DFT results

Compound	Symmetry	System	Method	Remark	Result	experiment
LaScTaNbO8	P2	-	PBEsol	doubtful	hole effective mass mh* harmonically averaged over directions 1.616 mₑ	-
InScN2	P3m1	-	PBE	doubtful	hole effective mass mh* harmonically averaged over directions 0.548 mₑ	-
pyrochlore Y2Mn2O7	-	biaxially strained by +0.75% in the (001) plane	PBEsol	doubtful	hole effective mass mh* harmonically averaged over directions 1.937 mₑ	-
InGaAl2Se6	Cm	-	LDA	doubtful	hole effective mass mh* harmonically averaged over directions 0.662 mₑ	-
wurtzite CdS	-	-	AM05	-	hole effective mass mh* harmonically averaged over directions 0.336 mₑ	hole mass = 0.8 m_e (density-of-states)
Ruddlesden–Popper Sr3Ti2O7	I4/mmm	+2% biaxial strain in the (001) plane, other dimensions held	PBE	-	hole effective mass mh* harmonically averaged over directions 1.483 mₑ; energy relative to the unstrained structure 9.936 meV per atom; mean in-plane stress (negative in compression) 5.858 GPa	-
In3GaSe3S	-	atomically thin sheet	LDA	doubtful	hole effective mass mh* harmonically averaged over directions 6.329 mₑ	-
Sc2Cd3SnO8	Cm	under uniaxial strain of +3% in the [001] direction	revTPSS	-	hole effective mass mh* harmonically averaged over directions 3.904 mₑ	-
cubic perovskite PbSnO3	Pm-3m	-	revPBE	doubtful	hole effective mass mh* harmonically averaged over directions 1.415 mₑ	-
Al4SeS3	Pm	-	PBE	-	hole effective mass mh* harmonically averaged over directions 0.872 mₑ	-
MgNiO2	C2/m	-	PBEsol	not the ground state; doubtful	hole effective mass mh* harmonically averaged over directions 2.076 mₑ	-
Cd2HfSnO6	R3	-	PBE	-	hole effective mass mh* harmonically averaged over directions 1.520 mₑ	-
RbLiS2	P3m1	-	PBE	-	hole effective mass mh* harmonically averaged over directions 1.048 mₑ	-
SnPbSTe	R3m	-	mBJ	-	hole effective mass mh* harmonically averaged over directions 0.535 mₑ	-
cubic CaSnO3	-	-	PBEsol	doubtful	hole effective mass mh* harmonically averaged over directions 0.996 mₑ	-
LiLaV2O7	I-4m2	-	r²SCAN	doubtful: the result may have an error that comes from the set-up or the analysis	hole effective mass mh* harmonically averaged over directions 1.343 mₑ	-